Computed values

Compound & Symmetry & Method & Magnetisation [T] \\
\hline
monoclinic Cl10Sc7 & C2/m & DFT (r2SCAN) & 0.014 \\